When Ag2Ni7 [P-31m] is calculated with LDA, the mean density of states in a window of roughly ±0.4 eV centred on E_F is 1.517 states/eV per atom, the spin polarization near E_F is -59.12 % and the maximum site-projected spin moment is 0.577 Bohr magnetons.

When antimony-site selenium in Ga3NPSb [C2] (substitution level 1/5) is calculated with r²SCAN+SOC, the mean density of states in a window of roughly ±0.4 eV centred on E_F is 0.123 states/eV per atom.